Simulation summary

We ran DFT-r2SCAN on a Zn atom (bonded to 5 O; 3.08 Å from the defect) at interstitial H (charge +1; as a hydroxyl; nearest metals Zn at 2.4 Å, In at 2.5 Å, In at 2.6 Å, In at 2.7 Å and In at 3.0 Å) in amorphous mixed oxide of indium, gallium and zinc in the atomic proportions 5:1:6 (remark: such values missed their lab check; a learned potential made the glass; the structure isn't a minimum in HSE06) and found that its ⁶⁷Zn quadrupole coupling C_Q (eQV_zz/h) is -15.3 MHz and its asymmetry parameter η of the electric field gradient tensor is 0.83. We ran DFT-r2SCAN on a Zn atom (bonded to 4 O; 2.37 Å from the defect) at interstitial H (charge -1; as a hydroxyl; nearest metals Zn at 2.3 Å, Zn at 2.4 Å, Zn at 2.5 Å, Zn at 2.6 Å and In at 2.8 Å) in amorphous In-Ga-Zn oxide (In:Ga:Zn = 2:1:3) (remark: such values missed their lab check; a learned potential made the glass; metals trap two of the electrons, and in HSE06 such forms are almost never as stable as charge +1; includes a lasting rearrangement of the glass) and found that its ⁶⁷Zn quadrupole coupling C_Q (eQV_zz/h) is 25.1 MHz and its asymmetry parameter η of the electric field gradient tensor is 0.65. We ran HSE06 on r2SCAN geometries on a Zn atom (bonded to 4 O at 1.91 to 2.14 Å) in amorphous Ga-Zn oxide (Ga:Zn = 1:1) (defect-free, quenched sample 8) (remark: such values missed their lab check; a learned potential made the glass) and found that its ⁶⁷Zn quadrupole coupling C_Q (eQV_zz/h) is 29.0 MHz. When a Zn atom (neighbours O at 1.90, 1.96, 1.96 and 2.01 Å; nearest metal Zn at 2.59 Å; 3.76 Å from the defect) at an O vacancy (charge +2; the missing O was bonded to 1 Ga and 2 Zn; nearest metals Ga at 2.4 Å, Zn at 2.7 Å, Zn at 2.7 Å, Zn at 2.7 Å and Zn at 2.8 Å) in amorphous oxide of Ga and Zn in the atomic ratio 1:5 is calculated with DFT-r2SCAN (remark: such values missed their lab check; a learned potential made the glass; the sign means little, as η is near 1), the ⁶⁷Zn quadrupole coupling C_Q (eQV_zz/h) is -17.0 MHz and the asymmetry parameter η of the electric field gradient tensor is 0.88. We ran HSE06 on r2SCAN geometries on a Zn atom (bonded to 3 O; to 4 O without the defect; 1.77 Å from the defect) at an O vacancy (charge 0; the missing O was bonded to 2 Ga and 1 Zn; nearest metals Ga at 1.5 Å, Zn at 1.8 Å, In at 2.5 Å, Ga at 3.0 Å and Zn at 3.2 Å) in amorphous mixed oxide of indium, gallium and zinc in the atomic proportions 2:3:1 (remark: such values missed their lab check; a learned potential made the glass; the sign means little, as η is near 1) and found that its ⁶⁷Zn quadrupole coupling C_Q (eQV_zz/h) is -16.9 MHz. We ran DFT-r2SCAN on a Zn atom (bonded to 4 O; 3.68 Å from the defect) at interstitial H (charge -1; as H on metal; nearest metals Zn at 1.6 Å, Zn at 1.7 Å, In at 2.8 Å, Zn at 2.8 Å and Zn at 3.3 Å) in amorphous oxide of In and Zn in the atomic ratio 1:2 (remark: such values missed their lab check; a learned potential made the glass; usually not the lowest form at this charge) and found that its ⁶⁷Zn quadrupole coupling C_Q (eQV_zz/h) is -21.7 MHz and its asymmetry parameter η of the electric field gradient tensor is 0.51. When a Zn atom (neighbours O at 1.89, 1.92, 2.04 and 2.06 Å; nearest metal Zn at 2.51 Å; 1.93 Å from the defect) at an O vacancy (charge +2; the missing O was bonded to 1 Ga and 2 Zn; nearest metals Zn at 1.9 Å, Ga at 2.2 Å, Zn at 2.6 Å, Ga at 3.2 Å and Ga at 3.9 Å) in amorphous Ga-Zn oxide (Ga:Zn = 1:2) is calculated with DFT-r2SCAN (remark: such values missed their lab check; a learned potential made the glass; includes a lasting rearrangement of the glass), the ⁶⁷Zn quadrupole coupling C_Q (eQV_zz/h) is -25.6 MHz and the asymmetry parameter η of the electric field gradient tensor is 0.50. We ran HSE06 on r2SCAN geometries on a Zn atom (bonded to 4 O; 3.11 Å from the defect) at interstitial H (charge -1; as H on metal; nearest metals In at 1.9 Å, In at 2.0 Å, In at 2.9 Å, Zn at 3.1 Å and Zn at 3.4 Å) in amorphous oxide of In and Zn in the atomic ratio 5:1 (remark: such values missed their lab check; a learned potential made the glass; usually not the lowest form at this charge; the sign means little, as η is near 1) and found that its ⁶⁷Zn quadrupole coupling C_Q (eQV_zz/h) is -22.7 MHz. When a Zn atom (bonded to 4 O and 1 H; to 4 O without the defect; 1.88 Å from the defect) at interstitial H (charge -1; as H on metal; nearest metals Zn at 1.6 Å, Zn at 1.9 Å, Zn at 2.7 Å, Ga at 2.9 Å and Zn at 3.3 Å) in amorphous In-Ga-Zn oxide (In:Ga:Zn = 1:3:6) is calculated with LAK on r2SCAN geometries (remark: such values missed their lab check; a learned potential made the glass; usually not the lowest form at this charge; includes a lasting rearrangement of the glass), the ⁶⁷Zn quadrupole coupling C_Q (eQV_zz/h) is -19.0 MHz. When a Zn atom (bonded to 5 O; 3.17 Å from the defect) at an O vacancy (charge +2; the missing O was bonded to 2 Ga and 1 Zn; nearest metals Zn at 2.6 Å, Ga at 2.9 Å, Ga at 3.0 Å, Zn at 3.1 Å and Zn at 3.2 Å) in amorphous In-Ga-Zn oxide (In:Ga:Zn = 1:1:2) is calculated with LAK on r2SCAN geometries (remark: such values missed their lab check; a learned potential made the glass; includes a lasting rearrangement of the glass), the ⁶⁷Zn quadrupole coupling C_Q (eQV_zz/h) is -28.1 MHz. We ran DFT-r2SCAN on a Zn atom (bonded to 4 O at 1.90 to 2.05 Å) in amorphous mixed oxide of indium, gallium and zinc in the atomic proportions 4:1:1 (melt-quench model no. 6, without defects) (remark: such values missed their lab check; a learned potential made the glass) and found that its ⁶⁷Zn quadrupole coupling C_Q (eQV_zz/h) is -14.6 MHz and its asymmetry parameter η of the electric field gradient tensor is 0.31. We ran DFT-r2SCAN on a Zn atom (neighbours O at 1.97, 1.98 and 1.99 Å; H at 1.68 Å; nearest metal Ga at 2.89 Å; 1.68 Å from the defect) at interstitial H (charge -1; as H on metal; nearest metals Zn at 1.7 Å, Zn at 1.7 Å, Ga at 2.6 Å, Ga at 3.0 Å and Zn at 3.6 Å) in amorphous mixed oxide of indium, gallium and zinc in the atomic proportions 1:3:2 (remark: such values missed their lab check; a learned potential made the glass; usually not the lowest form at this charge) and found that its ⁶⁷Zn quadrupole coupling C_Q (eQV_zz/h) is 20.3 MHz and its asymmetry parameter η of the electric field gradient tensor is 0.48. When a Zn atom (bonded to 4 O; 3.87 Å from the defect) at interstitial H (charge -1; as a hydroxyl; nearest metals Zn at 2.6 Å, Zn at 2.7 Å, In at 2.7 Å, Ga at 3.0 Å and Zn at 3.2 Å) in amorphous In-Ga-Zn oxide (In:Ga:Zn = 2:1:2) is calculated with HSE06 on r2SCAN geometries (remark: such values missed their lab check; a learned potential made the glass; it may ionize in a larger cell; metals trap two of the electrons, and in HSE06 such forms are almost never as stable as charge +1; includes a lasting rearrangement of the glass), the ⁶⁷Zn quadrupole coupling C_Q (eQV_zz/h) is -21.9 MHz. We ran HSE06 on r2SCAN geometries on a Zn atom (bonded to 4 O; 2.72 Å from the defect) at interstitial H (charge -1; as H on metal; nearest metals Ga at 1.7 Å, Ga at 1.8 Å, Ga at 2.6 Å, Zn at 2.7 Å and In at 3.1 Å) in amorphous mixed oxide of indium, gallium and zinc in the atomic proportions 1:4:1 (remark: such values missed their lab check; a learned potential made the glass; usually not the lowest form at this charge; the sign means little, as η is near 1) and found that its ⁶⁷Zn quadrupole coupling C_Q (eQV_zz/h) is 25.7 MHz. We ran DFT-r2SCAN on a Zn atom (bonded to 4 O; 2.42 Å from the defect) at an O vacancy with one H 2.7 Å away (charge -1; as H on metal; the missing O was bonded to 2 In and 1 Ga; the metals nearest to the vacant site are In at 1.5 Å, Ga at 1.7 Å, In at 2.9 Å, Zn at 3.2 Å and In at 3.3 Å) in amorphous In-Ga-Zn oxide (In:Ga:Zn = 3:1:1) (remark: such values missed their lab check; a learned potential made the glass; metals trap two of the electrons, and in HSE06 such forms are almost never as stable as charge +1; includes a lasting rearrangement of the glass; the sign means little, as η is near 1) and found that its ⁶⁷Zn quadrupole coupling C_Q (eQV_zz/h) is 17.8 MHz and its asymmetry parameter η of the electric field gradient tensor is 0.96. We ran HSE06 on r2SCAN geometries on a Zn atom (bonded to 4 O; 3.85 Å from the defect) at an O vacancy holding two H (charge +2; as one H on metal and a hydroxyl; the missing O was bonded to 2 In, 1 Ga and 1 Zn; nearest metals Zn at 2.0 Å, In at 2.2 Å, In at 2.3 Å, Ga at 2.5 Å and In at 3.4 Å) in amorphous mixed oxide of indium, gallium and zinc in the atomic proportions 1:2:1 (remark: such values missed their lab check; a learned potential made the glass) and found that its ⁶⁷Zn quadrupole coupling C_Q (eQV_zz/h) is 15.0 MHz. We ran HSE06 on r2SCAN geometries on a Zn atom (bonded to 4 O; 2.87 Å from the defect) at interstitial H (charge -1; as H on metal; nearest metals Zn at 1.6 Å, Zn at 1.7 Å, Zn at 2.9 Å, Zn at 3.2 Å and Zn at 3.2 Å) in amorphous oxide of In and Zn in the atomic ratio 1:5 (remark: such values missed their lab check; a learned potential made the glass; usually not the lowest form at this charge; includes a lasting rearrangement of the glass) and found that its ⁶⁷Zn quadrupole coupling C_Q (eQV_zz/h) is 8.7 MHz. We ran DFT-r2SCAN on a Zn atom (bonded to 4 O; 3.69 Å from the defect) at an O vacancy (charge +2; the missing O was bonded to 4 Zn; nearest metals Zn at 2.2 Å, Zn at 2.4 Å, Zn at 2.5 Å, Zn at 2.8 Å and Zn at 3.5 Å) in amorphous oxide of In and Zn in the atomic ratio 1:3 (remark: such values missed their lab check; a learned potential made the glass; the sign means little, as η is near 1) and found that its ⁶⁷Zn quadrupole coupling C_Q (eQV_zz/h) is -25.9 MHz and its asymmetry parameter η of the electric field gradient tensor is 0.95. When a Zn atom (bonded to 5 O; 2.98 Å from the defect) at an O vacancy (charge +2; the missing O was bonded to 2 In, 1 Ga and 1 Zn; nearest metals In at 2.4 Å, In at 2.5 Å, Ga at 2.6 Å, Zn at 2.9 Å and Zn at 3.0 Å) in amorphous In-Ga-Zn oxide (In:Ga:Zn = 3:2:1) is calculated with DFT-r2SCAN (remark: such values missed their lab check; a learned potential made the glass), the ⁶⁷Zn quadrupole coupling C_Q (eQV_zz/h) is 30.2 MHz and the asymmetry parameter η of the electric field gradient tensor is 0.42. When a Zn atom (bonded to 4 O; 3.97 Å from the defect) at an O vacancy (charge +2; the missing O was bonded to 2 In and 1 Ga; nearest metals Ga at 2.1 Å, In at 2.3 Å, In at 3.2 Å, In at 3.2 Å and Zn at 4.0 Å) in underdense amorphous InGaZnO4 of density 4.75 g/cm³ is calculated with HSE06 on r2SCAN geometries (remark: such values missed their lab check; a learned potential made the glass; includes a lasting rearrangement of the glass; the sign means little, as η is near 1), the ⁶⁷Zn quadrupole coupling C_Q (eQV_zz/h) is -24.0 MHz. When a Zn atom (bonded to 4 O; 3.82 Å from the defect) at interstitial H (charge -1; as a hydroxyl; nearest metals Zn at 2.5 Å, Zn at 2.7 Å, Zn at 2.8 Å, Zn at 2.8 Å and Ga at 3.0 Å) in amorphous mixed oxide of indium, gallium and zinc in the atomic proportions 1:1:4 is calculated with HSE06 on r2SCAN geometries (remark: such values missed their lab check; a learned potential made the glass; metals trap two of the electrons, and in HSE06 such forms are almost never as stable as charge +1), the ⁶⁷Zn quadrupole coupling C_Q (eQV_zz/h) is 16.7 MHz.